First-principles data

formula, symmetry, functional, remark, enthalpy of formation [eV atom⁻¹]
Y2SiTe, "P4/mmm, #123", GGA-PBEsol, -, -1.07
RbAg2YCl6, R-3, HSE, -, -1.70
BeCsBr3, "Cmc2_1, #36", MS2, doubtful: it includes the strain energy of another functional's geometry, -1.54
KO2Cl, "C2/c, #15", MACE-MPA-0 (machine-learned potential), -, -0.89
ordered Ti2Mg0.75Cd0.25, "C2/m, #12", r²SCAN, -, -0.02
AlW4MgC2, "P-6m2, #187", vdW-DF-C09, -, 0.06
MoSiN2, "P3m1, #156", HSE, doubtful: it includes the strain energy of another functional's geometry, -0.62
Cd2HgZnSe2S2, Pmm2, PBEsol+D3(BJ), -, -0.50
TaV2TiSi4, "Pmm2, #25", LDA, doubtful: it includes the strain energy of another functional's geometry, -0.41
Zn3CuIr2, "Cmmm, #65", r²SCAN, -, -0.22
SnZrHfTe6, "P3m1, #156", LDA, -, -0.59
Ba3SSe2, "P-3m1, #164", PET-MAD-S 1.6 (machine-learned potential), -, -2.44